Calculations on the aqueous cleavage of the Ga-O bond of Ga(OH)2(H2O)-OIn(OH)2(H2O) (a cluster model of an oxide of In, Ga, Zn or Sn, such as IGZO or ITO) by HF with H3O⁺ (1 M pre-complexed etchant, +3 explicit H2O, new metal-ligand bond forms first) with ωB97M-V/SMD//B3LYP-D4 (remark: this method missed its lab check; includes the metal's uptake of water; the metal may hold too few waters; forms with a further bridge, which can be much lower, were left out) yield an electronic energy of the entrance-channel complex relative to the separated-reactant asymptote of -186.3 kJ mol⁻¹, a ΔE_elec of TS1 (Ga-F formation) vs. separated reactants of -137.2 kJ mol⁻¹, an electronic energy ΔE of intermediate 1 (bond unbroken, new ligand other than H₂O on the metal centre) with respect to the free reactants of -205.8 kJ mol⁻¹, an electronic energy of the second saddle point (H transfer) relative to the separated-reactant asymptote of -131.3 kJ mol⁻¹, an electronic energy of IM2 (uncleaved, with a new non-water group attached to the metal) relative to the sum of the isolated reactant energies of -136.5 kJ mol⁻¹ and an electronic energy of the third transition state (Ga–O bond breaking with hydrogen transfer) with respect to the isolated reactants of -134.2 kJ mol⁻¹.
Calculations on the oxidation of the Ge–Ge bond in the germanium cluster model GeH(GeH₃)F–GeH₃ by peracetic acid in aqueous solution (3 more waters included explicitly, 1 mol dm⁻³ etchant, oxidation proceeds stepwise) with ωB97M-V/SMD//B3LYP-D4 (remark: this method missed its lab check) yield an electronic energy of the entrance-channel complex relative to the separated-reactant asymptote of -36.1 kJ mol⁻¹, a ΔEel(separated reactants → TS1, Ge–O formation + 2 H transfers) of 7.6 kJ mol⁻¹, an electronic energy ΔE of the addition intermediate referenced to the free reactants of 4.9 kJ mol⁻¹, an electronic energy of the second transition state relative to the separated reactants (Ge-O forms, Ge-Ge breaks and O-O breaks) of 67.6 kJ/mol and an electronic energy of the post-reaction complex with respect to the separated reactants of -417.7 kJ mol⁻¹.
Calculations on the hydrolytic scission of the Si–Si bond of the silicon model cluster Si(OH)₃-SiH₃ in water with assistance from ethylenediamine (EDA) (3 added explicit waters, c(etchant) = 1 mol/L, along the associative path) with ωB97M-V/SMD//B3LYP-D4 (remark: this method missed its lab check) yield an electronic energy of the entrance-channel complex relative to the separated-reactant asymptote of -65.2 kJ mol⁻¹, a ΔEel(separated reactants → TS1, Si–O formation + 2 H transfers) of -13.0 kJ mol⁻¹, an Eel(INT1, adduct) − Eel(separated reactants) of -39.3 kJ mol⁻¹, an electronic energy of TS2 (Si–Si bond cleavage) relative to separated reactants of -28.4 kJ mol⁻¹, an electronic energy of the second intermediate (bond cleaved, new group on the central atom) relative to the separated reactants of -66.8 kJ mol⁻¹ and an electronic energy of the third intermediate relative to the separated reactants (with the bond broken and a new group on the center) of -64.1 kJ/mol.
With ωB97M-V/SMD//B3LYP-D4, we obtain for the aqueous cleavage of the Si-O bond of Si(OH)-O at a corner of the prism Si6O9, on the edge between its two triangles, whose other corners bear H (a cluster model of SiO2) by H3PO4 (3 added explicit waters, c(etchant) = 1 mol/L, along the associative path) (remark: this method missed its lab check) an electronic energy of the entrance-channel complex relative to the separated-reactant asymptote of -48.6 kJ mol⁻¹, a ΔE_elec of TS1 (Si-O formation) vs. separated reactants of -18.7 kJ mol⁻¹, an electronic energy ΔE of the addition intermediate referenced to the free reactants of -27.7 kJ mol⁻¹, a TS2 electronic energy referenced to the free reactants (Si-O bond-breaking step involving 2 H transfers) of 23.2 kJ mol⁻¹ and an electronic energy of the post-reaction complex with respect to the separated reactants of -38.5 kJ mol⁻¹.
With ωB97M-V/SMD//B3LYP-D4, we obtain for the aqueous cleavage of the B-O bond of B(OH)2-OSi(OH)3 (a cluster model of borosilicate glass) by H2SO4 (3 further explicit waters, etchant at 1 mol/L, its parts already together, associative path) (remark: this method missed its lab check) an electronic energy of the entrance-channel complex relative to the separated-reactant asymptote of -53.6 kJ mol⁻¹, a ΔEel(separated reactants → TS1, B–O formation + 2 H transfers) of -13.1 kJ mol⁻¹, an Eel(INT1, adduct) − Eel(separated reactants) of -40.5 kJ mol⁻¹, an electronic energy of the second saddle point (2 H transferred) relative to the separated-reactant asymptote of -13.7 kJ mol⁻¹, an electronic energy change on forming the second intermediate (an adduct) from the isolated reactants of -13.2 kJ mol⁻¹ and a TS3 electronic energy (B-O bond breaks, vs. free reactants) of -13.9 kJ mol⁻¹.
With ωB97M-V/SMD//B3LYP-D4, we obtain for aqueous-phase silicon–nitrogen bond hydrolysis assisted by H₃PO₄ in silicon nitride modeled as the Si(OH)₂F-NHSiH₃ cluster (3 added explicit waters, c(etchant) = 1 mol/L, along the associative path) (remark: this method missed its lab check) an electronic energy of the entrance-channel complex relative to the separated-reactant asymptote of -44.5 kJ mol⁻¹, a ΔE_elec of TS1 (Si-O formation) vs. separated reactants of -24.9 kJ mol⁻¹, an Eel(INT1, adduct) − Eel(separated reactants) of -37.8 kJ mol⁻¹, an electronic energy of the second saddle point (H transfer) relative to the separated-reactant asymptote of -25.6 kJ mol⁻¹, an electronic energy change on forming the second intermediate (an adduct) from the isolated reactants of -41.0 kJ mol⁻¹ and an E_elec(TS3, H transfer) − ΣE_elec(isolated reactants) of -35.7 kJ mol⁻¹.
Calculations on the reaction of HF with SiH₂(OH)–Ge(SiH₃)₃ (model compound for SiGe) that cleaves the Si–Ge linkage in aqueous solution (3 added explicit waters, c(etchant) = 1 mol/L, along the associative path) with ωB97M-V/SMD//B3LYP-D4 (remark: this method missed its lab check) yield an electronic energy of the entrance-channel complex relative to the separated-reactant asymptote of -35.7 kJ mol⁻¹, a ΔEel(separated reactants → TS1, Si–F formation + 2 H transfers) of -10.7 kJ mol⁻¹, an Eel(INT1, adduct) − Eel(separated reactants) of -19.4 kJ mol⁻¹, an electronic energy of the second intermediate (bond cleaved, new group on the central atom) relative to the separated reactants of -31.6 kJ mol⁻¹, an E_elec(TS3, H transfer) − ΣE_elec(isolated reactants) of -21.9 kJ mol⁻¹ and an electronic energy of the post-reaction complex with respect to the separated reactants of -123.9 kJ mol⁻¹.
With ωB97M-V/SMD//B3LYP-D4, we obtain for cleavage of the Si–O bond in Si(CH₃)(OH)₂-OSi(OH)₃, a molecular model of low-k organosilicate glass, by the F⁻ ion in water (3 added explicit waters, c(etchant) = 1 mol/L, along the associative path) (remark: this method missed its lab check) an electronic energy of the entrance-channel complex relative to the separated-reactant asymptote of -84.6 kJ mol⁻¹, a ΔE_elec of TS1 (Si-F formation) vs. separated reactants of -40.9 kJ mol⁻¹, an electronic energy ΔE of the addition intermediate referenced to the free reactants of -55.5 kJ mol⁻¹, an electronic energy ΔE of the second TS (rupture of the Si–O bond) measured from the separated reactants of -25.0 kJ mol⁻¹ and an electronic energy of the post-reaction complex with respect to the separated reactants of -46.4 kJ mol⁻¹.
With ωB97M-V/SMD//B3LYP-D4, we obtain for the reaction of HBr with GaCl₂(H₂O)–NH₂ (model compound for GaN) that cleaves the Ga–N linkage in aqueous solution (1 M pre-complexed etchant, +3 explicit H2O, new metal-ligand bond forms first) (remark: this method missed its lab check; includes the metal's uptake of water; the metal may hold too few waters) an electronic energy of the entrance-channel complex relative to the separated-reactant asymptote of -60.4 kJ mol⁻¹, a ΔE_elec of TS1 (Ga-Br formation) vs. separated reactants of -41.7 kJ mol⁻¹, a relative electronic energy of the intermediate with the bond uncleaved and a new ligand other than water at the metal center (separated reactants = 0) of -62.2 kJ mol⁻¹, an electronic energy of the second transition state (Ga–N bond breaking with hydrogen transfer) with respect to the isolated reactants of -7.2 kJ mol⁻¹ and an electronic energy of the post-reaction complex with respect to the separated reactants of -77.6 kJ mol⁻¹.
Calculations on the aqueous cleavage of the Si-Si bond of SiH(OH)2-SiH3 (a cluster model of silicon) by OH⁻ (3 further explicit waters, etchant at 1 mol/L, associative path) with ωB97M-V/SMD//B3LYP-D4 (remark: this method missed its lab check) yield an electronic energy of the entrance-channel complex relative to the separated-reactant asymptote of -86.2 kJ mol⁻¹, an electronic energy of the first saddle point (Si–O bond making with H transfer) relative to the separated-reactant asymptote of -46.7 kJ mol⁻¹, an Eel(INT1, adduct) − Eel(separated reactants) of -72.1 kJ mol⁻¹, an electronic energy of TS2 (Si–Si bond cleavage) relative to separated reactants of -62.8 kJ mol⁻¹, an electronic energy of the second intermediate (bond cleaved, new group on the central atom) relative to the separated reactants of -99.0 kJ mol⁻¹ and an E_elec(TS3, H transfer) − ΣE_elec(isolated reactants) of -83.7 kJ mol⁻¹.
Calculations on F⁻-mediated splitting of GeH₂(OH)-SnH₃ (GeSn model cluster) at its Ge–Sn bond under aqueous conditions (extra explicit H2O: 3, etchant: 1 mol/L, pathway: direct, no adduct) with ωB97M-V/SMD//B3LYP-D4 (remark: this method missed its lab check) yield an electronic energy of the entrance-channel complex relative to the separated-reactant asymptote of -41.8 kJ mol⁻¹, an electronic energy of the first transition state relative to the separated reactants (Ge-F forms and Ge-Sn breaks) of 49.4 kJ/mol, an electronic energy of the reaction intermediate (bond broken, new group bound to the centre) relative to the isolated reactants of 15.8 kJ mol⁻¹, an electronic energy of the second transition state relative to the separated reactants (Ge-O forms and H transfer) of 73.9 kJ/mol and an electronic energy of the post-reaction complex with respect to the separated reactants of -8.4 kJ mol⁻¹.
With ωB97M-V/SMD//B3LYP-D4, we obtain for hydrolysis of the Si–N bond in the silicon nitride cluster model Si(NH₂)(OH)₂-NH₂ by water in aqueous solution (associative pathway in pure water, 3 extra explicit H2O) (remark: this method missed its lab check) an electronic energy of the entrance-channel complex relative to the separated-reactant asymptote of -43.1 kJ mol⁻¹, a ΔE_elec of TS1 (Si-O formation) vs. separated reactants of 6.1 kJ mol⁻¹, an Eel(INT1, adduct) − Eel(separated reactants) of 3.0 kJ mol⁻¹, an electronic energy of the second saddle point (H transfer) relative to the separated-reactant asymptote of 3.4 kJ mol⁻¹, an electronic energy change on forming the second intermediate (an adduct) from the isolated reactants of -6.1 kJ mol⁻¹ and an E(TS3) − E(separated reactants) for the step with 2 H transfers of -1.7 kJ mol⁻¹.
With ωB97M-V/SMD//B3LYP-D4, we obtain for the NH₂O⁻-induced splitting of the Si–N bond of the water-solvated silicon nitride cluster Si(NHSiH₃)₂F-NHSiH₃ (3 added explicit waters, c(etchant) = 1 mol/L, along the associative path) (remark: this method missed its lab check) an electronic energy of the entrance-channel complex relative to the separated-reactant asymptote of -38.8 kJ mol⁻¹, an Eel(INT1, adduct) − Eel(separated reactants) of -103.2 kJ mol⁻¹, an electronic energy of the second saddle point (H transfer) relative to the separated-reactant asymptote of -45.4 kJ mol⁻¹, an electronic energy change on forming the second intermediate (an adduct) from the isolated reactants of -50.7 kJ mol⁻¹, a TS3 electronic energy (Si-N bond breaks, vs. free reactants) of -29.3 kJ mol⁻¹ and an electronic energy of the post-reaction complex with respect to the separated reactants of -128.5 kJ mol⁻¹.
With ωB97M-V/SMD//B3LYP-D4, we obtain for In–Sb bond oxidation in InCl₂(H₂O)-SbH₂ (InSb cluster model) by aqueous Br₂ (oxidation by a one-step mechanism, 1 mol dm⁻³ etchant, 3 explicit water molecules added) (remark: this method missed its lab check; includes the metal's uptake of water; the metal may hold too few waters) an electronic energy of the entrance-channel complex relative to the separated-reactant asymptote of -22.7 kJ mol⁻¹, an electronic energy of the transition state relative to the separated reactants (In-Br forms, Sb-Br forms, In-Sb breaks and Br-Br breaks) of -21.5 kJ/mol and an electronic energy of the post-reaction complex with respect to the separated reactants of -297.7 kJ mol⁻¹.
Calculations on the attack of HF₂⁻, accompanied by NH₄⁺, that cleaves the Sn–O bond of Sn(OH)₃-OSn(OH)₃ (a molecular model of SnO₂) in water (1 M pre-complexed etchant, +3 explicit H2O, new metal-ligand bond forms first) with ωB97M-V/SMD//B3LYP-D4 (remark: this method missed its lab check; includes the metal's uptake of water; the metal may hold too few waters; forms with a further bridge, which can be much lower, were left out) yield an electronic energy of the entrance-channel complex relative to the separated-reactant asymptote of -127.4 kJ mol⁻¹, an electronic energy of the first saddle point (Sn–F bond making with H transfer) relative to the separated-reactant asymptote of -117.9 kJ mol⁻¹, an electronic energy ΔE of intermediate 1 (bond unbroken, new ligand other than H₂O on the metal centre) with respect to the free reactants of -191.4 kJ mol⁻¹, an electronic energy of the second transition state relative to the separated reactants (Sn-F forms and 2 H transfers) of -143.5 kJ/mol, an electronic energy of IM2 (uncleaved, with a new non-water group attached to the metal) relative to the sum of the isolated reactant energies of -224.7 kJ mol⁻¹ and a TS3 electronic energy (Sn-O bond breaks, vs. free reactants) of -169.4 kJ mol⁻¹.
With ωB97M-V/SMD//B3LYP-D4, we obtain for the aqueous cleavage of the Si-N bond of Si(NHSiH3)(OH)2-NHSiH3 (a cluster model of silicon nitride) by water (helped by H3PO4) (3 further explicit waters, etchant at 1 mol/L, associative path) (remark: this method missed its lab check) an electronic energy of the entrance-channel complex relative to the separated-reactant asymptote of -50.6 kJ mol⁻¹, a ΔE_elec of TS1 (Si-O formation) vs. separated reactants of -29.4 kJ mol⁻¹, an Eel(INT1, adduct) − Eel(separated reactants) of -51.1 kJ mol⁻¹, an electronic energy of the second saddle point (H transfer) relative to the separated-reactant asymptote of -46.9 kJ mol⁻¹, an electronic energy change on forming the second intermediate (an adduct) from the isolated reactants of -55.1 kJ mol⁻¹ and an E_elec(TS3, H transfer) − ΣE_elec(isolated reactants) of -36.1 kJ mol⁻¹.
Calculations on water attack on cluster-modeled TiO₂ (Ti(OH)₂F-OTi(OH)₃) with Ti-O bond rupture in aqueous solution (pure-water hydrolysis, 3 explicit water molecules added) with ωB97M-V/SMD//B3LYP-D4 (remark: this method missed its lab check; includes the metal's uptake of water; the metal may hold too few waters; forms with a further bridge, which can be much lower, were left out) yield an electronic energy of the entrance-channel complex relative to the separated-reactant asymptote of -69.8 kJ mol⁻¹, a ZPE-uncorrected electronic energy of the Ti–O scission saddle point relative to the separated-reactant limit of -24.6 kJ mol⁻¹ and an electronic energy of the post-reaction complex with respect to the separated reactants of -27.6 kJ mol⁻¹.
With ωB97M-V/SMD//B3LYP-D4, we obtain for the oxidation of the Si–Si bond in the silicon cluster model Si(SiH₃)F₂–SiH₃ by aqueous peracetic acid (3 more waters included explicitly, 1 mol dm⁻³ etchant, oxidation proceeds stepwise) (remark: this method missed its lab check) an electronic energy of the entrance-channel complex relative to the separated-reactant asymptote of -34.8 kJ mol⁻¹, an electronic energy of the first saddle point (Si–O bond making with H transfer) relative to the separated-reactant asymptote of -18.1 kJ mol⁻¹, an electronic energy ΔE of the addition intermediate referenced to the free reactants of -29.2 kJ mol⁻¹, an electronic energy of the second transition state relative to the separated reactants (Si-O forms, Si-Si breaks and O-O breaks) of 4.1 kJ/mol and an electronic energy of the post-reaction complex with respect to the separated reactants of -595.8 kJ mol⁻¹.
Calculations on the aqueous oxidation of the Si-H bond of Si(NH2)3-H (a cluster model of hydrogen-rich nitride or polysilazane) by HO2⁻ (3 more waters included explicitly, 1 mol dm⁻³ etchant, oxidation proceeds stepwise) with ωB97M-V/SMD//B3LYP-D4 (remark: this method missed its lab check) yield an electronic energy of the entrance-channel complex relative to the separated-reactant asymptote of -41.4 kJ mol⁻¹, a ΔE_elec of TS1 (Si-O formation) vs. separated reactants of -23.8 kJ mol⁻¹, an electronic energy ΔE of the addition intermediate referenced to the free reactants of -43.5 kJ mol⁻¹ and an electronic energy of the post-reaction complex with respect to the separated reactants of -501.6 kJ mol⁻¹.
Calculations on the reaction of H₃PO₄ with GeH₂(OH)–SGeH₃ (model compound for GeS₂) that cleaves the Ge–S linkage in aqueous solution (extra explicit H2O: 3, etchant: 1 mol/L, pathway: direct, no adduct) with ωB97M-V/SMD//B3LYP-D4 (remark: this method missed its lab check) yield an electronic energy of the entrance-channel complex relative to the separated-reactant asymptote of -45.4 kJ mol⁻¹, an electronic energy of the transition state relative to the separated reactants (Ge-O forms, Ge-S breaks and 2 H transfers) of 31.6 kJ/mol and an electronic energy of the post-reaction complex with respect to the separated reactants of -25.1 kJ mol⁻¹.
Calculations on the aqueous cleavage of the B-N bond of B(OH)2-NHSiH3 (a cluster model of SiBN) by HF (3 further explicit waters, etchant at 1 mol/L, associative path) with ωB97M-V/SMD//B3LYP-D4 (remark: this method missed its lab check) yield an electronic energy of the entrance-channel complex relative to the separated-reactant asymptote of -26.8 kJ mol⁻¹, an electronic energy of the first saddle point (B–F bond making with H transfer) relative to the separated-reactant asymptote of 21.8 kJ mol⁻¹, an Eel(INT1, adduct) − Eel(separated reactants) of -8.0 kJ mol⁻¹, an electronic energy of the second saddle point (2 H transferred) relative to the separated-reactant asymptote of 2.7 kJ mol⁻¹, an electronic energy change on forming the second intermediate (an adduct) from the isolated reactants of -65.7 kJ mol⁻¹ and a TS3 electronic energy (B-N bond breaks, vs. free reactants) of -35.3 kJ mol⁻¹.
Calculations on the aqueous oxidation of the Si-Ge bond of Si(OH)3-GeH3 (a cluster model of SiGe) by peracetic acid (3 further explicit waters, etchant at 1 mol/L, multistep oxidation) with ωB97M-V/SMD//B3LYP-D4 (remark: this method missed its lab check) yield an electronic energy of the entrance-channel complex relative to the separated-reactant asymptote of -46.9 kJ mol⁻¹, an electronic energy of the first saddle point (Si–O bond making with H transfer) relative to the separated-reactant asymptote of 11.1 kJ mol⁻¹, an Eel(INT1, adduct) − Eel(separated reactants) of -2.3 kJ mol⁻¹, an electronic energy of the second saddle point (H transfer) relative to the separated-reactant asymptote of -2.3 kJ mol⁻¹, an electronic energy change on forming the second intermediate (an adduct) from the isolated reactants of -16.4 kJ mol⁻¹ and an electronic energy of the third transition state relative to the separated reactants (Ge-O forms, Si-Ge breaks, O-O breaks and H transfer) of 12.5 kJ/mol.
Calculations on Si–O scission in SiO₂ by F⁻(aq) with NH₄⁺(aq) (cluster model: Si(OSiH₃)F₂-OSiH₃) (with 3 extra water molecules treated explicitly, 1 mol L⁻¹ preassembled etchant, via an associative pathway) with ωB97M-V/SMD//B3LYP-D4 (remark: this method missed its lab check) yield an electronic energy of the entrance-channel complex relative to the separated-reactant asymptote of -50.5 kJ mol⁻¹, a ΔE_elec of TS1 (Si-F formation) vs. separated reactants of -54.5 kJ mol⁻¹, an Eel(INT1, adduct) − Eel(separated reactants) of -83.6 kJ mol⁻¹, an electronic energy of the second transition state (formation of the Si–O bond) with respect to the isolated reactants of -60.3 kJ mol⁻¹, an electronic energy change on forming the second intermediate (an adduct) from the isolated reactants of -81.4 kJ mol⁻¹ and an E(TS3) − E(separated reactants) for the step with 3 H transfers of -30.6 kJ mol⁻¹.
Calculations on the aqueous cleavage of the Si-Cl bond of Si(OH)3-Cl by acid hydrolysis with H3O⁺ (3 further explicit waters, etchant at 1 mol/L, associative path) with ωB97M-V/SMD//B3LYP-D4 (remark: this method missed its lab check; probably too high, as the hydronium must stay beside the bond) yield an electronic energy of the entrance-channel complex relative to the separated-reactant asymptote of -37.2 kJ mol⁻¹, a ΔE_elec of TS1 (Si-O formation) vs. separated reactants of -11.4 kJ mol⁻¹, an electronic energy ΔE of the addition intermediate referenced to the free reactants of -27.1 kJ mol⁻¹, an electronic energy of the second transition state (Si–Cl bond breaking with hydrogen transfer) with respect to the isolated reactants of -10.2 kJ mol⁻¹ and an electronic energy of the post-reaction complex with respect to the separated reactants of -50.0 kJ mol⁻¹.